Simulation summary

formula  symmetry  functional  remark  theoretical E$_{CBM}$ − E$_{VBM}$ over the mesh k-points only (may exceed the true E$_{g}$, taken as 0 if below 0.1 eV) [eV]
cubic ZnCo$_{2}$O$_{4}$  #227  DFT (r2SCAN)  -  1.58
monoclinic Co$_{2}$Cr$_{2}$Nb$_{2}$O$_{9}$  #9  DFT (r2SCAN)  -  0.13
Ho2Cr3C6  Cmmm  DFT-PBE  4f levels left out  0.00
monoclinic MnVCrO$_{4}$  #15  PBE+U  -  1.85
FeVAlO4  Imma  DFT (r2SCAN)  -  0.00
GdCu5Sn  Pnma  PBE+U  -  0.00
monoclinic Ca$_{2}$FeP$_{2}$O$_{8}$  #12  PBE+U  -  4.34
Ag2MnSe2O8  C2/c  DFT (r2SCAN)  -  0.70
Cr3Ag2Se6O18  P-1  DFT (r2SCAN)  -  0.00
rhombohedral Cs$_{2}$LiCr$_{3}$F$_{12}$  #166  DFT (r2SCAN)  -  2.29
tetragonal Ag$_{2}$CrGeO$_{5}$  #129  PBE+U  -  0.00
monoclinic NiTeO$_{3}$F  #14  PBE+U  -  0.00